Simulation summary

When Te at the I position in Cs2TaI6 (No. 225) (1 in 24) is calculated with DFT (LDA), the N(E) within ~0.4 eV of EF is 0.652 states/eV per atom.
We ran DFT-PBEsol on Sn at the Ti position in AlB2-type TiB2 (No. 191) (1 in 8) and found that its N(E) within ~0.4 eV of EF is 0.180 states/eV per atom.
When Zn at the Ga position in Ta5GaSi2 (No. 69) (1 in 4) is calculated with HSEsol, the N(E) within ~0.4 eV of EF is 0.202 states/eV per atom.
We ran DFT (r2SCAN) on In at the Cu position in L12 AuCu3 (1 in 24) and found that its N(E) within ~0.4 eV of EF is 0.294 states/eV per atom.